Simulation summary

According to r2SCAN+rVV10, the reaction O-Sn(tBu)(NMe2)2* + NH3 → O-Sn(tBu)(NH2)(NMe2)* + HNMe2 (co-reactant's ligand exchange; following O-H* + Sn(tBu)(NMe2)3 → O-Sn(tBu)(NMe2)2* + HNMe2; the grafted Sn is bonded to one O of the surface) on (101) surface of α-cristobalite SiO₂ with 4.9 Q³ silanols per nm² (lateral cell size 1.63 nm²) has a ZPVE correction to ΔE‡ referenced to the adsorbed reactants of -0.04 eV, a zero-point vibrational energy (ZPVE) correction to the transition state energy with respect to the isolated reactants of 0.06 eV, a zero-point vibrational energy (ZPVE) correction to the adsorption energy prior to reaction of 0.10 eV and a ΔE_ZPE of reaction, separated products minus separated reactants of 0.06 eV.